Simulation summary

K3LiNp2O6 (C2/m)
functional: r2SCAN meta-GGA
calculated smallest direct gap: 1.34 eV
calculated Eg (with SOC): 1.16 eV

cubic SnSrF6 (Fm-3m)
functional: HSE06 hybrid DFT
calculated smallest direct gap: 8.10 eV
calculated Eg (with SOC): 8.09 eV
calculated minimum vertical band gap in the presence of SOC: 8.09 eV

monoclinic ZnCdTeSe (Cc)
functional: GW (G0W0 from r2SCAN)
calculated smallest direct gap: 1.99 eV
quasiparticle weight at the valence band maximum: 0.78
quasiparticle weight at the conduction band minimum: 0.80
calculated Eg (with SOC): 1.83 eV
calculated minimum vertical band gap in the presence of SOC: 1.83 eV

monoclinic NbK5O5 (C2/c)
functional: HSE06 hybrid DFT
calculated smallest direct gap: 4.20 eV
calculated Eg (with SOC): 4.18 eV

Tl3Bi2UTe6 (C2/m)
functional: r2SCAN+rVV10
calculated smallest direct gap: 0.27 eV
calculated Eg (with SOC): 0.06 eV

tetragonal barium tungstate (I41/amd)
functional: HSE06 hybrid DFT
calculated smallest direct gap: 6.12 eV
calculated Eg (with SOC): 6.09 eV
calculated minimum vertical band gap in the presence of SOC: 6.12 eV

Y2PoSe2 (Immm)
functional: HSE06 hybrid DFT
calculated smallest direct gap: 2.33 eV
calculated Eg (with SOC): 1.52 eV
calculated minimum vertical band gap in the presence of SOC: 2.07 eV

Ca6Sn2NH (Fm-3m)
functional: HSE06 hybrid DFT
calculated smallest direct gap: 0.99 eV
calculated Eg (with SOC): 0.90 eV
calculated minimum vertical band gap in the presence of SOC: 0.90 eV

rhombohedral lead nickelate (R3c)
functional: r2SCAN+U
calculated smallest direct gap: 0.52 eV
calculated Eg (with SOC): 0.34 eV

triclinic C17H12N2O (P-1)
functional: HSE06 hybrid DFT
calculated smallest direct gap: 2.65 eV
calculated Eg (with SOC): 2.64 eV

tetragonal Os2BaRb2O7 (I4/mmm)
functional: HSE06 hybrid DFT
calculated smallest direct gap: 2.27 eV

C14H10O10 (P-1)
functional: HSE06 hybrid DFT
calculated smallest direct gap: 2.80 eV
calculated Eg (with SOC): 2.75 eV

triclinic NH4NiWSe4 (P1)
functional: HSE06 hybrid DFT
calculated smallest direct gap: 1.75 eV
calculated Eg (with SOC): 1.67 eV

rhombohedral VIn3Mg2S8 (R-3m)
functional: HSE06 hybrid DFT
calculated smallest direct gap: 2.06 eV

orthorhombic CuSrH3 (Cmc21)
functional: HSE06 hybrid DFT
calculated smallest direct gap: 2.01 eV
calculated Eg (with SOC): 2.01 eV

orthorhombic InPtAgO4 (Imma)
functional: HSE06 hybrid DFT
calculated smallest direct gap: 2.31 eV
calculated Eg (with SOC): 2.07 eV
calculated minimum vertical band gap in the presence of SOC: 2.37 eV

Na4Ge2Se5 (P-1)
functional: HSE06 hybrid DFT
calculated smallest direct gap: 2.82 eV
calculated Eg (with SOC): 2.69 eV

Li4B9S9 (P-1)
functional: HSE06 hybrid DFT
calculated smallest direct gap: 3.68 eV
calculated Eg (with SOC): 3.66 eV

monoclinic vanadium(III) oxyfluoride (C2)
functional: HSE06 hybrid DFT
calculated smallest direct gap: 2.23 eV

orthorhombic Mn2SrO4 (Pbcm)
functional: HSE06 hybrid DFT
calculated smallest direct gap: 4.03 eV

rhombohedral KSn2As3O12 (R-3c)
functional: HSE06 hybrid DFT
calculated smallest direct gap: 4.17 eV
calculated Eg (with SOC): 4.17 eV
calculated minimum vertical band gap in the presence of SOC: 4.17 eV

monoclinic Ca3Cs2Br8 (C2/m)
functional: r2SCAN+rVV10
calculated smallest direct gap: 5.12 eV

tetragonal VSeI (I-4m2)
functional: HSE06 hybrid DFT
calculated smallest direct gap: 1.48 eV
calculated Eg (with SOC): 1.48 eV

trigonal GaBaSb (P3m1)
functional: HSE06 hybrid DFT
calculated smallest direct gap: 0.86 eV
calculated Eg (with SOC): 0.29 eV
calculated minimum vertical band gap in the presence of SOC: 0.71 eV